PBE predicts that NaInF4 (space group R-3m) has a shear modulus (Hill average) of 22.91 GPa, a Young's modulus (Hill average) of 60.70 GPa, an elastic constant C11 of 100.6 GPa, an elastic constant C12 of 61.92 GPa and an elastic constant C13 of 31.92 GPa. rev-vdW-DF2 predicts that SnGe3Se4 (space group Pm) (remark: doubtful: it includes the strain energy of another functional's geometry) has an energy relative to the Cm order of -0.311 meV/atom.